Simulation summary

DFT-r2SCAN gives Y2Fe3Si (P63/mmc) (remark: doubtful; without LO-TO splitting) a highest-frequency Γ mode without LO–TO splitting of 258 cm^-1.
r2SCAN+SOC gives the (010) surface of SrZnSn2 (P21/m) (6.8 Å film) a workfunction of 4.0 eV.
DFT-PBEsol predicts that monoclinic Os-Pd compound Os3Pd4 (C2/m) has a formation enthalpy of 0.2 eV/atom.
HISS+SOC gives Hf on the Ta site in hexagonal ordered Ta0.5Nb0.5VN2 (P-6m2) (site fraction 1/4) a near-Fermi-level density of states (DOS, window half-width ≈ 0.4 eV) of 0.200 states/eV per atom.
DFT-r2SCAN gives rhombohedral Fe-Ni compound Fe3Ni (R-3m) a near-Fermi-level density of states (DOS, window half-width ≈ 0.2 eV) of 0.546 states/eV per atom, an average electron speed at the Fermi level of 4.728 10⁵ m/s, a degree of spin polarisation around EF of -51.77 % and a largest single-site spin moment (m_max) of 2.863 Bohr magnetons.
DFT-r2SCAN gives Sc on the Ti site in tetragonal Ti-V-Al compound TiVAl2 (P4/mmm) (site fraction 1/9) a near-Fermi-level density of states (DOS, window half-width ≈ 0.4 eV) of 0.700 states/eV per atom.
AM05 gives Co3NiMn4 (Im-3m) (remark: doubtful: it includes the strain energy of another functional's geometry) a formation enthalpy of 0.1 eV/atom.
DFT-r2SCAN predicts that a neutral native N interstitial in monoclinic Ga8N3P3Sb2 (Pm) (32 atoms per supercell, pure elements as reference) (remark: doubtful: it includes the strain energy of another functional's geometry) has an energy of formation of 1.2 eV.